Computed values

Formula; Space group; System; Functional; Remark; ⁴⁷Ti hyperfine matrix eigenvalue with the smallest absolute value [MHz]; ⁴⁷Ti principal hyperfine coupling constant (intermediate in magnitude) [MHz]; ⁴⁷Ti principal hyperfine coupling constant (largest in magnitude) [MHz]; Core spin-polarisation contribution to the ⁴⁷Ti Fermi contact term [MHz]
rutile TiO2; P42/mnm; Al on Ti's site next to a vacancy of O, charge 0, spin 1/2, about C1 symmetry, nucleus: Ti with 6 O at 1.86 to 2.04 Å, 2.8 Å from the atom with the most spin; hybrid DFT (HSE06); "hardly checked against measurements for such a metal; much of the isotropic part may be the PAW potential's error; the orbital term is left out, and may be large"; 1.45; 4.76; 9.30; 8.55
β-Si₃N₄; -; Ti_Si–V_N, charge 0, spin 1/2, on the N site with 3 Si at a mean 1.73 Å, about Cs symmetry, nucleus: Ti with 4 N at 1.91 to 2.75 Å, part of the defect and with the most spin; hybrid DFT (HSE06); "transition-metal guests' couplings missed their lab check; much of the isotropic part may be the PAW potential's error; the orbital term is left out, and may be large"; 0.80; 20.1; 37.4; 35.2
tetragonal SrTiO₃; I4/mcm; V_O–V_Sr, charge +1, spin 1/2, on the O site with 4 Sr and 2 Ti at a mean 2.49 Å, about C1 symmetry, nucleus: Ti with 6 O at 1.80 to 2.30 Å, 2.3 Å from the atom with the most spin; hybrid DFT (HSE06); "this charge is never the stable one; some of the distortion may be the host's own"; 0.24; 1.24; 1.33; -0.25